{"formula": "K4SnO3", "sg": "Pbca", "xc": "DFT (r2SCAN)", "number of electrons in occupied 2p states per O atom": 5.2, "barycentre of the filled part of the O 2p band referenced to the valence band edge Ev [eV]": -1.99}
{"formula": "Ga2Al2Sn", "sg": "P4/mbm, no. 127", "xc": "DFT (r2SCAN)", "Ga–Al nearest-neighbor distance [Å]": 2.77, "first-neighbor distance r(Sn–Sn) [Å]": 2.95}